DFT results

- TiC (Fm-3m), Ni on Ti's site, rich limits set by the pure elements or spontaneous vacancies, ignoring other compounds: r2SCAN (remark: not checked against measurements) solution energy of Ni under Ti-rich conditions, relative to bulk Ni 3.64 eV, solution energy of Ni under C-rich conditions, relative to bulk Ni 2.84 eV
- amorphous InGaZnO4 (a-InGaZnO4), Zn atom (bonded to 5 O and 1 H; to 6 O without the defect; 2.02 Å from the defect) at an O vacancy holding one H (charge -1; as H on metal; the missing O was bonded to 1 In, 2 Ga and 1 Zn; nearest metals Ga at 2.0 Å, Zn at 2.0 Å, Ga at 2.2 Å, In at 2.4 Å and Zn at 3.3 Å): HSE06 on r²SCAN geometries (remark: such values missed their lab check; a learned potential made the glass; it may ionize in a larger cell; metals trap two of the electrons, and in HSE06 such forms are almost never as stable as charge +1) ⁶⁷Zn quadrupolar coupling constant C_Q -11.4 MHz